First-principles data

wurtzite AlN doped with Si (12.5% of cation sites), charge-compensated by cation vacancies (4.17% of cation sites), zero external stress, random alloy modelled by one Al40Si6N48 SQS / DFT (LDA) (remark: the same calculation in r2SCAN+rVV10 missed its lab check) / high-frequency dielectric constant perpendicular to the c axis: 4.47 / εzz^∞ (z ∥ c): 4.68
In-Y co-doped wurtzite AlN with 8.33% In and 8.33% Y on the cation sites, zero external stress, random alloy modelled by one Al40In4Y4N48 SQS / DFT (LDA) (remark: the same calculation in r2SCAN+rVV10 missed its lab check) / high-frequency dielectric constant perpendicular to the c axis: 4.99 / εzz^∞ (z ∥ c): 5.17